Computed values

- free-standing HfO$_2$ slab (parent phase: antipolar orthorhombic Pbca, orientation: (100), cation layers: 6), indexed on a 10.0 × 5.2 × 5.0 Å cell, with 4 H2O taken up on each face per 26 Å² cell: one-shot HSE06 on r2SCAN+rVV10 orbitals and geometries (remark: not checked against measurements; some molecules are loosely bound and turn easily; sensitive to the arrangement of H; the k-mesh can miss a band edge) ionisation energy (mean of both faces) 8.65 eV, electron affinity (mean of both faces) 2.41 eV, computed band gap (counting any surface states) 6.24 eV
- substrate-free ZrO$_2$ film with a thickness of 12 cation layers, cut parallel to the (100) plane of the polar Pca21 crystal, polar axis c, bare: r2SCAN+rVV10 (remark: the same calculation in HSE06 missed its lab check; the k-mesh can miss a band edge) ionisation energy (from the bulk band edge, mean of both faces) 7.79 eV
- a free-standing (010) film of 6 cation layers cut from antipolar orthorhombic (Pbca) Hf0.5Zr0.5O2, indexed on a 10.0 × 5.2 × 5.1 Å cell, Hf and Zr in alternate planes, at -3% biaxial strain, bare: one-shot HSE06 on r2SCAN+rVV10 orbitals and geometries (remark: this method missed its lab check; the k-mesh can miss a band edge) ionisation energy (from the bulk band edge, mean of both faces) 8.89 eV